Computed values

compound & system & method & remark & result \\
\hline
reaction Ru(CO)2* → Ru(CO)* + CO* on Ru/Si-terminated CsCl-type RuSi(110) precovered with 8.2 SiCl per nm² & simulation cell of 0.97 nm² in the surface plane & rev-vdW-DF2 & this method missed its lab check on clean surfaces' barriers; the surface itself rearranges; the layer rearranges into a higher form than its reference, and a lower one may exist; the layer has a lower arrangement that the search missed; the barrier may be too high, as the path starts above the reactants' lowest state; the search may have missed a lower arrangement of the layer; the layer is metastable; no saddle was found on the path & barrier along the proposed path, relative to the adsorbed reactant 0.73 eV \\
SiH$_{3}$N(CH$_{3}$)$_{2}$* → SiH$_{2}$N(CH$_{3}$)$_{2}$* + H* on I-precovered, Si-terminated NbSi$_{2}$(10-12) (5.2 I/nm²) & simulation cell of 1.53 nm² in the surface plane & r2SCAN+rVV10//rev-vdW-DF2 & the same calculation in rev-vdW-DF2 missed its lab check on clean surfaces' barriers; an adsorbed state may be short-lived; the surface itself rearranges; the layer rearranges into a higher form than its reference, and a lower one may exist; no saddle, as the path falls straight to the products & barrier along the proposed path, relative to the adsorbed reactant 0.20 eV \\
iodine loss from adsorbed SiF$_{2}$I (SiF$_{2}$I* → SiF$_{2}$* + I*) on the Mo/Si-terminated (110) slab of tetragonal MoSi$_{2}$ & - & optB88-vdW//rev-vdW-DF2 & the same calculation in rev-vdW-DF2 missed its lab check; no saddle, and the path may rise further; the top lies below the separated reactants or products & barrier along the proposed path, relative to the adsorbed reactant 0.03 eV \\
elementary step *SiBr$_{2}$ → *SiBr + *Br over Sc/Si-terminated ScSi(010) (lattice parameters ordered c < a < b) & - & r2SCAN+rVV10//rev-vdW-DF2 & the same calculation in rev-vdW-DF2 missed its lab check; no saddle was found on the path & barrier along the proposed path, relative to the adsorbed reactant 0.00 eV; energy of the highest point on the proposed path relative to the gas-phase reactant -3.65 eV \\